Computed values

* amorphous InGaZnO4 of low density (4.75 g/cm³), O atom (bonded to 1 In, 1 Ga and 2 Zn; 3.95 Å from the defect) at interstitial H (charge +1; as a hydroxyl; nearest metals Zn at 2.5 Å, In at 2.6 Å, Zn at 2.6 Å, In at 2.8 Å and In at 3.0 Å): LAK on r²SCAN geometries (remark: such values missed their lab check; a learned potential made the glass) oxygen-17 quadrupolar coupling C_Q 2.62 MHz